Calculated properties

(10$\bar{1}$0) Rh$_5$W surface (P$\bar{6}$2m), 12.2 Å slab
functional: DFT-PBEsol
theoretical band gap: 0.00 eV